Computed values

crystal, space group, system, theory, remark, result
BeZnGe2As4, I-4, "Li on Zn's site, in the growth that favours it most", r2SCAN with HSE06 band edges, -, ΔHf (EF = E_VBM + Eg/2) 0.31 eV
orthorhombic BaAu₂SiTe₄(0 0 1), "I222, No. 23", "AuTe₂-terminated, with BaSi beneath, from the bulk band edges", r2SCAN+rVV10, -, ionization potential 4.70 eV
tetragonal Li₅La₅Si₄N₁₂, "P4̄b2, No. 117", "Tb_La defect, 8i site at (0.12, 0.88, 0.27), under the growth conditions most favorable for the defect", r2SCAN with HSE06 band edges, -, defect formation energy at the valence band maximum (q = 0) 0.24 eV
rhombohedral Cu₆Ge(101̄1), "R3̄m, No. 166", "Cu-terminated, with Cu, Cu and Ge beneath", r2SCAN, -, work function φ 4.34 eV
delafossite AgScO₂, "R3̄m, No. 166", "Agᵢ defect, in equilibrium with the host's decomposition products", r2SCAN with HSE06 band edges, -, ΔHf (EF = E_VBM + Eg/2) 2.33 eV
hexagonal AgAuIn₂O₄, "P6̄m2, No. 187", "Oᵢ defect, in equilibrium with the host's decomposition products", r2SCAN with HSE06 band edges, further charges may be stable, ΔHf (EF = E_VBM + Eg/2) 1.55 eV
ZnGeAsP, I212121, "(011) surface, ending in half a plane of As over Zn, from the bulk band edges", r2SCAN, -, ionization potential 4.70 eV
monoclinic Hg₂P₂Se₆, "C2/c, No. 15", "O_Se defect, 8f site at (0.21, 0.11, 0.16)", r2SCAN+rVV10 with HSE06 band edges, -, ZPL energy for hole capture by the -2 charge state 1.50 eV; E_rel (h⁺ capture at q = -2) 0.72 eV; mean phonon energy of the q → q + 1 hole-capture transition with q = -2 15 meV; lower bound to the Huang-Rhys S factor for hole capture at a centre in charge state -2 47.0; classical barrier for nonradiative hole capture in charge state -2 0.21 eV; vertical emission energy for radiative hole capture by the -2 state 0.77 eV